{"compound": "cesium indium sulfide CsInS2", "space_group": "C2/c, #15", "method": "DFT (PBEsol)", "average electronic part of the relative permittivity": 3.966, "mean long-wavelength refractive index": 1.992}
{"compound": "Cd5SSe4", "space_group": "R3m, #160", "method": "r2SCAN meta-GGA", "remark": "doubtful", "average electronic part of the relative permittivity": 6.363, "mean long-wavelength refractive index": 2.522}
{"compound": "rubidium strontium cadmium chloride Rb2SrCdCl6", "space_group": "Fm-3m, #225", "system": "using the Cs2SrCdCl6 cell parameters", "method": "AK13", "average electronic part of the relative permittivity": 2.283, "mean long-wavelength refractive index": 1.511, "refractive index difference n_e − n_o": 0.000}
{"compound": "GaSbO4", "space_group": "C2/m, #12", "system": "using the ScSbO4 cell parameters", "method": "DFT (PBEsol)", "remark": "doubtful", "average electronic part of the relative permittivity": 4.999, "mean long-wavelength refractive index": 2.236}
{"compound": "K4InI3Br2", "space_group": "C2/m, #12", "method": "DFT (PBEsol)", "average electronic part of the relative permittivity": 3.553, "mean long-wavelength refractive index": 1.885}
{"compound": "strontium indium oxide SrIn2O4", "space_group": "P21/m, #11", "method": "DFT (PBEsol)", "average electronic part of the relative permittivity": 4.196, "mean long-wavelength refractive index": 2.049}
{"compound": "rubidium copper antimonide Rb5CuSb2", "space_group": "R-3m, #166", "method": "DFT (PBEsol)", "remark": "doubtful", "average electronic part of the relative permittivity": 6.826, "mean long-wavelength refractive index": 2.613}
{"compound": "NaBrF2", "space_group": "P63/mmc", "system": "at 12 GPa", "method": "HLE16", "average electronic part of the relative permittivity": 2.282, "mean long-wavelength refractive index": 1.511}
{"compound": "PbAg2Se2", "space_group": "P-3m1", "method": "r2SCAN meta-GGA", "remark": "doubtful", "average electronic part of the relative permittivity": 13.55, "mean long-wavelength refractive index": 3.681}